Calculated properties

optB88-vdW gives Ta$_3$SrO$_6$ [R3m, No. 160] an electronic density of states near the Fermi level (within about 0.4 eV) of 0.416 states/eV per atom.

r2SCAN predicts that the point defect $\mathrm{V_{S}}^{0}$ in Zr$_4$C$_2$SbS [P$\bar{6}$m2, No. 187] (32-atom supercell) has an electronic density of states near the Fermi level (within about 0.4 eV) of 0.396 states/eV per atom.

r2SCAN gives AgCsCl$_3$ [I4/mmm, No. 139] an electronic density of states near the Fermi level (within about 0.4 eV) of 0.220 states/eV per atom.

HSE12 predicts that the point defect $\mathrm{Zr_{Sc}}$ in Al$_8$NiSc$_2$ [P4/mmm, No. 123] (site fraction 1/8) has an electronic density of states near the Fermi level (within about 0.4 eV) of 0.244 states/eV per atom.

PBEsol predicts that the point defect $\mathrm{Fe_{Ru}}$ in Ni$_2$RuW [I$\bar{4}$m2, No. 119] (site fraction 1/8) has an electronic density of states near the Fermi level (within about 0.4 eV) of 1.009 states/eV per atom, a spin polarisation in the vicinity of the Fermi level of -2.18 %, a net spin magnetic moment per cell of 0.509 μB and a largest local spin magnetic moment μ$_{spin}$ of 0.649 μB.

optPBE-vdW predicts that D022 Al$_3$Ti [I4/mmm, No. 139] has an electronic density of states near the Fermi level (within about 0.4 eV) of 0.462 states/eV per atom.

N12 predicts that the point defect $\mathrm{Pb_{Bi}}$ in Sc$_4$C$_2$Bi [R$\bar{3}$m, No. 166] (site fraction 1/4) has an electronic density of states near the Fermi level (within about 0.4 eV) of 0.612 states/eV per atom.

HSE06 predicts that PdNi3B2 [Fmm2] has an electronic density of states near the Fermi level (within about 0.4 eV) of 0.365 states/eV per atom.

optB86b-vdW gives the point defect $\mathrm{As_{Sn}}$ (next to 4 Ag, 2 Cu and 8 Ni) in Sn$_4$Cu$_3$AgNi$_8$ [P4/mmm, No. 123] (site fraction 1/8) an electronic density of states near the Fermi level (within about 0.4 eV) of 0.567 states/eV per atom.

PBEsol predicts that the point defect $\mathrm{Au_{Ni}}$ in ZnNiPt$_2$ [P4/mmm, No. 123] (site fraction 1/8) has an electronic density of states near the Fermi level (within about 0.4 eV) of 0.914 states/eV per atom, a spin polarisation in the vicinity of the Fermi level of -11.85 %, a net spin magnetic moment per cell of 4.477 μB and a largest local spin magnetic moment μ$_{spin}$ of 0.470 μB.

PBEsol gives the point defect $\mathrm{V_{Ta}}^{0}$ in Ti$_2$TaSi$_3$ [P2/m, No. 10] (36-atom supercell) an electronic density of states near the Fermi level (within about 0.4 eV) of 0.613 states/eV per atom.

HSE06 predicts that the point defect $\mathrm{Lu_{Sr}}$ in orthorhombic CuSrO$_2$ (site fraction 1/8) (remark: doubtful: the cells may differ in a second way, such as a distortion that only some of them made, so their differences needn't come from the stated change) has an electronic density of states near the Fermi level (within about 0.4 eV) of 0.112 states/eV per atom.

LDA (VWN) predicts that Ga$_2$Co [Fm$\bar{3}$m, No. 225] has an electronic density of states near the Fermi level (within about 0.4 eV) of 0.616 states/eV per atom.

PBEsol gives the point defect $\mathrm{Al_{Ge}}$ in Ti$_5$Ge$_3$ [P6$_3$/mcm, No. 193] (site fraction 1/12) an electronic density of states near the Fermi level (within about 0.4 eV) of 0.735 states/eV per atom.

mTASK predicts that the point defect $\mathrm{Sb_{Ge}}$ in Cu$_2$YMg$_2$Ge$_2$ [R$\bar{3}$m, No. 166] (site fraction 1/8) has an electronic density of states near the Fermi level (within about 0.4 eV) of 0.183 states/eV per atom.

WC predicts that AuPd$_3$Ca$_2$Si$_4$ [P$\bar{4}$m2, No. 115] has an electronic density of states near the Fermi level (within about 0.4 eV) of 0.466 states/eV per atom.

PBEsol predicts that the point defect $\mathrm{v_{Al}}^{0}$ in AlCoIrV [F$\bar{4}$3m, No. 216] (32-atom supercell) has an electronic density of states near the Fermi level (within about 0.4 eV) of 0.680 states/eV per atom, a spin polarisation in the vicinity of the Fermi level of 59.47 %, a net spin magnetic moment per cell of 12.77 μB and a largest local spin magnetic moment μ$_{spin}$ of 1.181 μB.

HSE06 gives CrMoAs$_4$ [Cm, No. 8] an electronic density of states near the Fermi level (within about 0.4 eV) of 0.173 states/eV per atom.

LDA predicts that TiSb [P2$_1$3, No. 198] has an electronic density of states near the Fermi level (within about 0.4 eV) of 0.649 states/eV per atom.

HSE06 gives TiZrLa$_2$Si$_2$ [P$\bar{4}$m2, No. 115] an electronic density of states near the Fermi level (within about 0.4 eV) of 0.790 states/eV per atom.

PBEsol predicts that the point defect $\mathrm{Ga_{Ag}}^{0}$ in Ga$_8$InAg$_6$ [R$\bar{3}$, No. 148] (30-atom supercell) has an electronic density of states near the Fermi level (within about 0.4 eV) of 0.293 states/eV per atom.

HSE06 predicts that Al$_5$W [P6$_3$22, No. 182] has an electronic density of states near the Fermi level (within about 0.4 eV) of 0.162 states/eV per atom.

TM gives Pt$_3$Ir$_4$Fe$_2$ [C2/m, No. 12] (remark: not the ground state) an electronic density of states near the Fermi level (within about 0.4 eV) of 1.032 states/eV per atom, a spin polarisation in the vicinity of the Fermi level of 4.42 % and a largest local spin magnetic moment μ$_{spin}$ of 2.815 μB.

HSEsol gives the point defect $\mathrm{Ag_{Mg}}$ (next to 2 Al, 2 In and 8 Mg) in AlInMg$_6$ [P4/mmm, No. 123] (16.7% Ag substitution) an electronic density of states near the Fermi level (within about 0.4 eV) of 0.337 states/eV per atom.

r²SCAN+SOC predicts that a neutral In vacancy (5-fold site) in RbIn4 [I4/mmm] (25-atom cell) has an electronic density of states near the Fermi level (within about 0.4 eV) of 0.394 states/eV per atom.

r2SCAN predicts that the point defect $\mathrm{v_{V}}^{0}$ (site 1 of 2) in V$_3$WTa$_2$C$_6$ [C2/m, No. 12] (24-atom supercell) has an electronic density of states near the Fermi level (within about 0.4 eV) of 0.425 states/eV per atom.

HSE06 gives the point defect $\mathrm{Si_{Ga}}$ in Al$_2$GaC [P6$_3$/mmc, No. 194] (12.5% Si substitution) an electronic density of states near the Fermi level (within about 0.4 eV) of 0.155 states/eV per atom.

PBEsol predicts that Sc$_4$SbTe$_3$ [C2/m, No. 12] has an electronic density of states near the Fermi level (within about 0.4 eV) of 0.668 states/eV per atom.

vdW-DF3-opt1 predicts that the point defect $\mathrm{Mo_{Cu}}^{0}$ in CuMoTi [P4/nmm, No. 129] (24-atom supercell) has an electronic density of states near the Fermi level (within about 0.4 eV) of 0.670 states/eV per atom.

HSE06 gives Mn$_8$Si [I4/mmm, No. 139] an electronic density of states near the Fermi level (within about 0.4 eV) of 0.597 states/eV per atom.

r2SCAN predicts that the point defect $\mathrm{V_{N}}^{0}$ (site 1 of 5) in Ti$_2$Hf$_4$CN$_5$ [P3m1, No. 156] (48-atom supercell) has an electronic density of states near the Fermi level (within about 0.4 eV) of 0.317 states/eV per atom.

HSE06 predicts that the point defect $\mathrm{In_{Zn}}$ (9-fold site) in Sn$_2$Zn$_3$Pt$_2$ [P6$_3$/mmc, No. 194] (site fraction 1/18) has an electronic density of states near the Fermi level (within about 0.4 eV) of 0.225 states/eV per atom.